DFT results

compound	case	theory	⟨r(Ge–O_alc)⟩ [Å]	average Ge–O(carboxyl) bond length [Å]	mean bond length ⟨Ge–OH⟩ [Å]	number of hydrogen bonds donated to outer-sphere water molecules	number of H-bonds accepted by the solute from the outer waters
[Ge(C4H4O5)(OH)3]− in water	trigonal bipyramidal, singlet, ligand bound by 1 alcohol O and 1 carboxyl O, protonated at carboxyl O; ligand, in any protonation state: L-malate	B3LYP-D4/C-PCM with 12 explicit outer waters	1.834	2.016	1.814	4	8